A substitutional arsenic impurity at the antimony site (AsSb) in Zr5Sb3Se in No. 193 (substituted fraction x = 1/12) was studied in MS-PBEl, where its density of states within about 0.4 eV of the Fermi level equals 0.574 states/eV per atom.

Within HSE06, a substitutional tellurium impurity at the phosphorus site (TeP) (site 3 of 4) in hafnium nickel phosphide (Hf4Ni3P8) in No. 115 (doped with 12.5% tellurium) is found to have a density of states within about 0.4 eV of the Fermi level of 0.239 states/eV per atom.

The (101) face of nickel germanide (NiGe4) in No. 125 (7.6 Å thin film) was studied in vdW-DF-C09 (remark: doubtful), where its density of states within about 0.2 eV of the Fermi level equals 0.303 states/eV per atom.

Within PBEsol, the Ta-Mo-Ru-Co compound TaMoRu5Co in No. 107 is found to have a volume of 13.6 Å³/atom.